Calculated properties

BN(C(CH3)(NCH(CH3)2))(CH(CH3)2) adsorbed on Co(0001) was studied in rev-vdW-DF2, where its d_min(B–Co), adsorbate B to surface Co equals 1.92 angstrom, its d_min(N–Co), adsorbate N to surface Co equals 2.02 angstrom, its B–N bond length in the adsorbate equals 1.45 angstrom, its maximum N-C bond length within the adsorbate equals 1.49 angstrom and its maximum C-C bond length within the adsorbate equals 1.53 angstrom.